crystal	space group	method	remark	bulk over shear modulus	longitudinal sound speed [km/s]	transverse sound speed [km/s]	mean sound speed [km/s]	Debye temperature [K]	minimum lattice thermal conductivity [W/(m K)]
C8H10O8P2U	P21/c	r2SCAN+rVV10	-	1.45	3.70	2.22	2.45	332	0.93
SnGe2O4	P42/mbc	DFT-r2SCAN	-	2.61	4.66	2.35	2.63	317	0.85
AuNiSr2P2	P-6m2	DFT-r2SCAN	metallic, and in good metals electrons carry most of the heat	1.90	4.57	2.55	2.84	303	0.69
BaP2F12	P1	r2SCAN+rVV10	-	2.25	3.01	1.59	1.78	224	0.62
Mn2FeIr9	P4/mmm	DFT-r2SCAN	metallic, and in good metals electrons carry most of the heat	1.77	5.20	2.95	3.28	407	1.1
Rh3MnTi2	P4/mmm	DFT-r2SCAN	metallic, and in good metals electrons carry most of the heat	3.36	5.51	2.54	2.87	349	0.99
Y3Fe2Co6Ni	R-3m	DFT-r2SCAN	metallic, and in good metals electrons carry most of the heat	2.86	4.93	2.41	2.70	327	0.90
HgV2P4O14	P-1	r2SCAN+U	-	1.79	5.39	3.05	3.40	437	1.2
Al3IrY3Ge2	P-62m	DFT-r2SCAN	metallic, and in good metals electrons carry most of the heat	1.38	5.61	3.41	3.76	415	0.95
Sr6YAlB6O18	R-3	DFT-r2SCAN	-	1.85	6.13	3.44	3.82	496	1.4
In2HfMg	P4/mmm	DFT-r2SCAN	metallic, and in good metals electrons carry most of the heat	1.62	4.19	2.44	2.71	291	0.66
Be3ZnO4	I-42m	DFT-r2SCAN	-	1.76	9.30	5.29	5.88	878	2.8